DFT results

At the r2SCAN with independent particles and HSE06's gap, where absorption reaches 1 per μm level, Cs2BaTiSe5 (P21) (gap: HSE06, wavelength: 589, thickness: 500) (remark: 0.33 eV above the gap) shows an absorption onset (α = 1 μm⁻¹) of 1.60 eV.
According to r2SCAN+U with independent particles and r2SCAN+U's gap, where absorption reaches 1 per μm, V₂SiO₄ (Fd3̄m, cubic) (gap: own, wavelength: 589, thickness: 500) has an absorption onset (α = 1 μm⁻¹) of 2.45 eV.
According to r2SCAN with independent particles and HSE06's gap, where absorption reaches 1 per μm, C₄₂H₂₂O₂N₆S₈ (P1̄, triclinic) (gap: HSE06, wavelength: 589, thickness: 500) (remark: by direct transitions alone, 0.38 eV above the indirect gap) has an absorption onset (α = 1 μm⁻¹) of 1.38 eV.
At the r2SCAN with independent particles and G0W0's gap, where absorption reaches 1 per μm level, Mg3Si4(BF4)6F16 (P-3) (gap: G0W0, wavelength: 150, thickness: 500) (remark: 0.33 eV above the gap) shows an absorption onset (α = 1 μm⁻¹) of 14.27 eV.
According to r2SCAN with independent particles and HSE06's gap, where absorption reaches 1 per μm, fergusonite yttrium orthoniobate (gap: HSE06, wavelength: 589, thickness: 500) (remark: by direct transitions alone, 0.15 eV above the indirect gap) has an absorption onset (α = 1 μm⁻¹) of 5.39 eV.
According to r2SCAN with independent particles and HSE06's gap, where absorption reaches 1 per μm, dimanganese silicate (Fddd, orthorhombic) (gap: HSE06, wavelength: 589, thickness: 500) (remark: by direct transitions alone, 0.63 eV above the indirect gap) has an absorption onset (α = 1 μm⁻¹) of 4.24 eV.
According to r2SCAN with independent particles and HSE06's gap, where absorption reaches 1 per μm, VNb₉O₂₅ (I4̄, tetragonal) (gap: HSE06, wavelength: 589, thickness: 500) (remark: by direct transitions alone, 0.58 eV above the indirect gap) has an absorption onset (α = 1 μm⁻¹) of 4.11 eV.
At the r2SCAN with independent particles and HSE06's gap, where absorption reaches 1 per μm level, CsK₄GeO₃N₂H₃ (P1, triclinic) (gap: HSE06, wavelength: 589, thickness: 500) (remark: by direct transitions alone, 0.52 eV above the indirect gap) shows an absorption onset (α = 1 μm⁻¹) of 4.39 eV.
According to r2SCAN with independent particles and G0W0's gap, where absorption reaches 1 per μm, AlGaCdS₄ (I4̄, tetragonal) (gap: G0W0, wavelength: 589, thickness: 500) has an absorption onset (α = 1 μm⁻¹) of 4.10 eV.
According to r2SCAN with independent particles and G0W0's gap, where absorption reaches 1 per μm, ScNaGeS₄ (C2/m, monoclinic) (gap: G0W0, wavelength: 589, thickness: 500) (remark: by direct transitions alone, 0.09 eV above the indirect gap) has an absorption onset (α = 1 μm⁻¹) of 3.64 eV.
At the r2SCAN with independent particles and HSE06's gap, where absorption reaches 1 per μm level, Li2MgCdHfO5 (C2) (gap: HSE06, wavelength: 589, thickness: 500) (remark: 0.45 eV above the gap) shows an absorption onset (α = 1 μm⁻¹) of 5.33 eV.